Simulation summary

Q: What does HSE06 give for a Ti(Zr) center in monoclinic LaZrTe3 (#12) (substituted fraction x = 1/6)?
A: The total spin moment m_s of the cell is 1.062 Bohr magnetons and the max. atomic spin moment m_s is 1.290 Bohr magnetons.

Task: estimate the r2SCAN result for a V(H)^{×} center (next to 1 O) in monoclinic K2H6CoP2O8 (#12) (38 atoms/cell).
Answer: total spin moment m_s of the cell 7 Bohr magnetons and max. atomic spin moment m_s 2.982 Bohr magnetons

Task: estimate the r2SCAN result for a Ti(Mn)^{×} center in rhombohedral MnB2TiO6 (#148) (40 atoms/cell).
Answer: total spin moment m_s of the cell 17 Bohr magnetons and max. atomic spin moment m_s 4.383 Bohr magnetons

Q: What does r2SCAN give for a V(Br)^{×} center in triclinic CuFeCl3Br (#1) (24 atoms/cell) (remark: doubtful)?
A: The total spin moment m_s of the cell is 0.150 Bohr magnetons and the max. atomic spin moment m_s is 3.762 Bohr magnetons.

Task: estimate the HSE06 result for a Cl(Te) center (site 3 of 4) in trigonal BeZn3Te4 (#156) (substituted fraction x = 1/16) (remark: doubtful).
Answer: total spin moment m_s of the cell 0.500 Bohr magnetons and max. atomic spin moment m_s 0.051 Bohr magnetons

Task: estimate the r2SCAN result for a V(H)^{×} center (4-fold site) in tetragonal FrNaH2 (#129) (32 atoms/cell).
Answer: total spin moment m_s of the cell 1 Bohr magnetons and max. atomic spin moment m_s 0.016 Bohr magnetons

Q: What does HSE06 give for a neutral U vacancy in UNiO4 (Imma) (24-atom cell) (remark: doubtful: the cell, or its vacuum, may be too small for this result)?
A: The total spin moment m_s of the cell is 4 Bohr magnetons and the max. atomic spin moment m_s is 1.259 Bohr magnetons.

Task: estimate the vdW-DF2 result for a Lu(Mo) center (site 1 of 2) in β′-MoO3 (#14) (substituted fraction x = 1/8).
Answer: total spin moment m_s of the cell 3 Bohr magnetons and max. atomic spin moment m_s 0.768 Bohr magnetons

Q: What does M06-SX give for Bi substituting for Se (site 3 of 3) in W3MoSe3Te5 (Cm) (1 in 6) (remark: doubtful: a missing or small moment may come from starting with too little spin, or none)?
A: The total spin moment m_s of the cell is 0.000 Bohr magnetons and the max. atomic spin moment m_s is 0.000 Bohr magnetons.

Task: estimate the r2SCAN result for a Cl(S) center in tetragonal Rb4SSe (#123) (doped with 12.5% chlorine) (remark: doubtful: the moment doesn't fit the electron count, so bands are partly filled on this k-mesh).
Answer: total spin moment m_s of the cell 0.732 Bohr magnetons and max. atomic spin moment m_s 0.015 Bohr magnetons

Q: What does r2SCAN give for a Ti(Ni)^{×} center in tetragonal Zr2TiNi4Sb4 (#121) (33 atoms/cell) (remark: doubtful)?
A: The total spin moment m_s of the cell is 0.225 Bohr magnetons and the max. atomic spin moment m_s is 0.561 Bohr magnetons.

Task: estimate the r²SCAN+D3(BJ) result for a V(Lu)^{×} center in orthorhombic LuScZrO5 (#36) (32 atoms/cell).
Answer: total spin moment m_s of the cell 3 Bohr magnetons and max. atomic spin moment m_s 0.752 Bohr magnetons

Task: estimate the PBEsol result for Au substituting for Be (site 1 of 2) in MgBe2Te3 (Cc) (1 in 12) (remark: doubtful: the moment doesn't fit the electron count, so bands are partly filled on this k-mesh).
Answer: total spin moment m_s of the cell 0.706 Bohr magnetons and max. atomic spin moment m_s 0.102 Bohr magnetons

Task: estimate the r2SCAN result for a Mn(Cd) center (next to 3 S and 3 Se) in monoclinic PbCd4S3Se2 (#12) (substituted fraction x = 1/12).
Answer: total spin moment m_s of the cell 5 Bohr magnetons and max. atomic spin moment m_s 4.512 Bohr magnetons

Q: What does LAK give for an In(Ge) center in tetragonal GeS2 (#122) (substituted fraction x = 1/16) (remark: doubtful)?
A: The total spin moment m_s of the cell is 0.963 Bohr magnetons.

Q: What does r2SCAN give for a Cu(Co) center (next to 8 Co and 4 Ir) in tetragonal Ir3Co5 (#139) (substituted fraction x = 1/20) (remark: doubtful: two programs disagree under PBEsol)?
A: The total spin moment m_s of the cell is 47.25 Bohr magnetons.

Task: estimate the GAM result for an As(O) center (site 1 of 3) in θ-Al2O3 (#12) (substituted fraction x = 1/36).
Answer: total spin moment m_s of the cell 1 Bohr magnetons and max. atomic spin moment m_s 0.310 Bohr magnetons

Q: What does r²SCAN+rVV10 give for a Fe(Tc) center in cubic LiCa2TcH6 (#225) (substituted fraction x = 1/4)?
A: The total spin moment m_s of the cell is 1 Bohr magnetons and the max. atomic spin moment m_s is 0.775 Bohr magnetons.

Q: What does PBEsol give for a H(i)^{×} center in trigonal LiRuF6 (#149) (24 atoms/cell)?
A: The total spin moment m_s of the cell is 8 Bohr magnetons and the max. atomic spin moment m_s is 1.993 Bohr magnetons.

Task: estimate the PBEsol result for a v(Lu)^{×} center in tetragonal LuVNO (#123) (32 atoms/cell).
Answer: total spin moment m_s of the cell 3.03 Bohr magnetons and max. atomic spin moment m_s 1.845 Bohr magnetons

Task: estimate the BEEF-vdW result for a W(Ni) center in hexagonal BaNiO3 (#186) (substituted fraction x = 1/6).
Answer: total spin moment m_s of the cell 1.999 Bohr magnetons and max. atomic spin moment m_s 1.359 Bohr magnetons

Task: estimate the optB88-vdW result for Sb substituting for Si in Sr3SiO (Imma) (1 in 8) (remark: doubtful).
Answer: total spin moment m_s of the cell 0.000 Bohr magnetons and max. atomic spin moment m_s 0.000 Bohr magnetons

Q: What does SCAN give for Ti substituting for Sc (site 1 of 3) in Sc2S3 (R-3) (1 in 12)?
A: The total spin moment m_s of the cell is 1 Bohr magnetons and the max. atomic spin moment m_s is 0.705 Bohr magnetons.

Q: What does GAM give for a V(Y)^{×} center in monoclinic Y2MnNiO6 (#12) (40 atoms/cell)?
A: The total spin moment m_s of the cell is 17 Bohr magnetons and the max. atomic spin moment m_s is 3.182 Bohr magnetons.

Task: estimate the PBEsol result for a V(Sc)^{×} center (site 2 of 3) in orthorhombic Sc2InN3 (#47) (48 atoms/cell) (remark: doubtful: the moment doesn't fit the electron count, so bands are partly filled on this k-mesh).
Answer: total spin moment m_s of the cell 1.69 Bohr magnetons and max. atomic spin moment m_s 0.263 Bohr magnetons

Task: estimate the BLYP result for a Cu(Ca) center (site 3 of 3) in breyite (CaSiO3) (substituted fraction x = 1/6).
Answer: total spin moment m_s of the cell 1 Bohr magnetons and max. atomic spin moment m_s 0.558 Bohr magnetons

Task: estimate the r2SCAN result for a V(N)^{×} center (next to 1 Al, 2 Ga and 1 Sc) in tetragonal Sc3Ga3Al2N8 (#81) (32 atoms/cell) (remark: doubtful).
Answer: total spin moment m_s of the cell 1 Bohr magnetons

Task: estimate the r2SCAN result for Hg substituting for Li in LiUO3 (R3c) (1 in 8).
Answer: total spin moment m_s of the cell 7 Bohr magnetons and max. atomic spin moment m_s 1.085 Bohr magnetons

Q: What does PBEsol give for a V(P)^{×} center (4-fold site) in trigonal SrMg5P4 (#164) (40 atoms/cell) (remark: doubtful: the k-mesh, or the interpolation on it, may be too coarse)?
A: The total spin moment m_s of the cell is 0.000 Bohr magnetons and the max. atomic spin moment m_s is 0.000 Bohr magnetons.

Task: estimate the PBEsol result for Hf substituting for Ta (site 2 of 3) in Ti3Ta3V2C4 (P3m1) (1 in 12) (remark: doubtful).
Answer: total spin moment m_s of the cell 10.05 Bohr magnetons

Q: What does r2SCAN give for an Al(Ni) center (site 3 of 3) in rhombohedral Ba6Ni5O15 (#155) (substituted fraction x = 1/5)?
A: The total spin moment m_s of the cell is 3.001 Bohr magnetons and the max. atomic spin moment m_s is 1.795 Bohr magnetons.

Q: What does vdW-DF2 give for Mo substituting for Si in SiC2N4 (Pn-3m) (1 in 8)?
A: The total spin moment m_s of the cell is 1.999 Bohr magnetons and the max. atomic spin moment m_s is 1.212 Bohr magnetons.